- Ir$_3$Lu$_5$ (P6$_3$/mcm): DFT (r2SCAN) formation energy per atom -0.9 eV per atom
- Yb$_3$KSi$_5$ (Cmcm), spin polarization neglected: r²SCAN+rVV10 formation energy per atom -0.5 eV per atom
- Na2CeO3 (C2/m): r²SCAN+rVV10 formation energy per atom -2.7 eV per atom
- SnCoSc (Pnma): DFT (r2SCAN) formation energy per atom -0.5 eV per atom
- Nb$_4$Rb$_3$CsCl$_{24}$ (P2): DFT (r2SCAN) formation energy per atom -1.8 eV per atom
- Pd$_4$Tb$_8$Ba$_3$LiO$_{20}$ (P1): DFT (r2SCAN) formation energy per atom -2.9 eV per atom
- HoPt2Si2 (P4/nmm): DFT (r2SCAN) formation energy per atom -1.2 eV per atom
- BiNbTa$_2$ (P4/nmm): r²SCAN+rVV10 formation energy per atom 0.0 eV per atom
- Rb$_2$GeCl$_6$ (Fm-3m): vdW-DF-cx formation energy per atom -1.6 eV per atom
- Mg$_5$Li$_4$O$_7$ (P-3m1): DFT (r2SCAN) formation energy per atom -2.6 eV per atom
- Si$_{17}$P$_{10}$S$_3$ (Pm): DFT (r2SCAN) formation energy per atom -0.2 eV per atom
- GeI$_2$ (Pmmn): r²SCAN+D4 formation energy per atom -0.3 eV per atom; vs expt.: GeI2 (P-3m1): formation enthalpy = -92 kJ/mol (298 K)
- tetragonal Na2ScBr4F (I4/m, No. 87): r²SCAN+rVV10 formation energy per atom -2.2 eV per atom
- NiLaP (P6$_3$/mmc): DFT (r2SCAN) formation energy per atom -1.3 eV per atom
- cubic FeGe: DFT (r2SCAN) formation energy per atom 0.1 eV per atom
- InScS$_3$ (I4$_1$/amd): DFT (r2SCAN) formation energy per atom -1.5 eV per atom
- NpSiTe (P2$_1$/m): DFT (r2SCAN) formation energy per atom -0.8 eV per atom
- TiAuS$_2$ (P-6m2): DFT (PBE) formation energy per atom -0.9 eV per atom
- ZnB2S4 (P21): DFT (r2SCAN) formation energy per atom -0.5 eV per atom
- CuLi$_2$I$_3$ (Imm2): r²SCAN+rVV10 formation energy per atom -0.9 eV per atom
- scheelite-type ZrGeO$_4$: r²SCAN+rVV10 formation energy per atom -2.9 eV per atom
- Cu$_4$Tb$_3$Si$_4$ (Immm): DFT (r2SCAN) formation energy per atom -0.7 eV per atom
- braggite Pt$_3$PdS$_4$: r²SCAN+rVV10 formation energy per atom -0.5 eV per atom
- W$_2$SeS$_3$ (P-3m1): r²SCAN+rVV10 formation energy per atom -0.8 eV per atom
- NiCeSr$_2$O$_6$ (P2$_1$/c): r²SCAN+U formation energy per atom -2.6 eV per atom
- cubic MgRbCl$_3$: DFT (r2SCAN) formation energy per atom -2.2 eV per atom
- GeVSe (P4/nmm), spin polarization neglected: DFT (r2SCAN) formation energy per atom -0.3 eV per atom
- Hf$_2$PS$_2$ (R-3m): DFT (r2SCAN) formation energy per atom -1.6 eV per atom
- Zn$_3$S$_2$F$_2$ (C2/c): r²SCAN+rVV10 formation energy per atom -1.6 eV per atom
- Zn$_2$BaO$_3$ (Cmc2$_1$): DFT (r2SCAN) formation energy per atom -2.0 eV per atom
- WO$_2$I$_2$ (I4/mmm): vdW-DF-cx formation energy per atom -1.3 eV per atom
- trigonal EuSn2P2 (P-3m1, No. 164): DFT (r2SCAN) formation energy per atom -0.6 eV per atom